DFT results

formula  symmetry  method  heat of formation [eV per atom]
triclinic C6F6Na4O12Sn4  No. 2  r²SCAN  -1.79
tetragonal AlLi2Si2  No. 141  r²SCAN  0.01